Simulation summary

formula  symmetry  system  measured  functional  remark  highest optical phonon frequency at Γ [1/cm]
Ta₂Mo₃  R3̄m  using the V₂Mo₃ cell parameters  -  GGA-PBEsol  without LO-TO splitting  297
La₂AgCu  Amm2  -  -  MACE-MPA-0 (machine-learned potential)  without LO-TO splitting  114
IrCu₈  I4/mmm  ε_[110] = +0.75%, uniaxial  -  GGA-PBEsol  without LO-TO splitting  244
MoCuAl₂  P4/mmm  -  -  r²SCAN  without LO-TO splitting  379
Ru₃Zn  P4/mmm  -  -  MACE-MPA-0 (machine-learned potential)  without LO-TO splitting  209
ordered Sc₀.₂₅In₀.₂₅Al₀.₅N  P4̄m2  at 15 gigapascals  -  r²SCAN  without LO-TO splitting  818
ordered In₀.₄Ga₀.₆As₀.₄Sb₀.₆  R3m  -1% (101̄0) biaxial strain  -  GGA-PBEsol  without LO-TO splitting  250
YCuMnGe2  I-4m2  +1.5% uniaxial strain along [110]  -  r²SCAN  without LO-TO splitting  259
ordered Ga₀.₂₅Al₀.₇₅P₀.₇₅Sb₀.₂₅  Cm  ε_[010] = -1%, uniaxial  -  PET-OMat-S (machine-learned potential)  without LO-TO splitting  411
PtPd₃  Cmmm  -  -  optPBE-vdW  without LO-TO splitting  217
TiAuCuZn  F4̄3m  -  -  PET-OMat-S (machine-learned potential)  without LO-TO splitting  213
InGa2Al3As6  P3m1  +4.5% biaxial strain in the (0001) plane, other dimensions held  -  GGA-PBEsol  without LO-TO splitting  347
LiCdPS₄  I4̄  -  -  r²SCAN  without LO-TO splitting  549
Lu₂PdAg  P4/mmm  using the Sc₂PdAg cell parameters  -  r²SCAN  without LO-TO splitting  150
WRu₂Ni  P4/mmm  using the NbRu₂Ni cell parameters  -  GGA-PBEsol  without LO-TO splitting  220
MgYAu₂Cd₂  P3̄m1  -  -  HSE  without LO-TO splitting  227
B₆Sb₅P  P31m  under +1.5% shear between [112̄0] and [0001]  -  GGA-PBEsol  without LO-TO splitting  695
ordered Hg₀.₈Cd₀.₂Se₀.₄Te₀.₆  Imm2  using the Hg₄ZnSe₂Te₃ cell parameters  -  GGA-PBEsol  without LO-TO splitting  187
BTaO4  F-43m  -  -  GGA-PBEsol  without LO-TO splitting  1144
rhombohedral germanium monotelluride  -  under +2.25% shear between [0001] and [11̄00]  unstrained GeTe (rhombohedral, R3m): highest zone-centre phonon = 122 cm⁻¹ (A1 mode, Raman)  r²SCAN  without LO-TO splitting  158
Ti3Co2Cu  P4/mmm  -1.5% biaxial strain in the (001) plane  -  EAM (force field)  without LO-TO splitting  278
ZrNi2Si2  I4/mmm  -  -  r²SCAN  without LO-TO splitting  492
ZrHf₂SSe₅  P3m1  ε_[112̄0] = -1%, uniaxial  -  rVV10  without LO-TO splitting  303
Sc₂Te  P4/nmm  -  -  MACE-MPA-0 (machine-learned potential)  without LO-TO splitting  203